AlAs:Sn (F-43m, N_Sn = 6.8×10²⁰ cm⁻³, 3.12% of Al sites), periodic dopants in charge state q = 0, undoped lattice parameters from r2SCAN, w/o SOC | LAK on r2SCAN geometries (remark: the same calculation in HSE06 missed its lab check; its carriers are neither clearly free nor bound) | theoretical dopant-induced band-gap change ΔE_g between host-derived band edges -0.015 eV